Computed values

SmNi3Sn2 (P-62m)
functional: DFT-PBE
B0: 104 GPa

La4Ni7Sn8 (P-42m)
functional: DFT-r2SCAN
B0: 91 GPa

Al3VO6 (R-3)
functional: DFT-PBE
B0: 225 GPa

LuPd2Zn (Fm-3m)
functional: DFT-PBE
B0: 110 GPa